[r2SCAN ΔSCF on r2SCAN+rVV10 geometries] hydroxylated monoclinic ZrO2(-111), with 4.5 bridging OH per nm², surface Zr atom (bonded to 6 O, and to Cl of the adsorbate; 1.7 Å below the adsorbate-free surface's top heavy atom; one of 2 alike) beside intact adsorbed SiCl4, coverage 0.75 per nm² (remark: its lab check passed, but had no case like this; partly dissociated, with a bond stretched by over 18%; its calibration, in a metal, may not carry over; a bond of the surface opens; less sure for a transition metal in a compound): Zr 3d5/2 binding energy (referenced to the vacuum level of the adsorbate-free surface, calibrated to one measured line) = 186.29 eV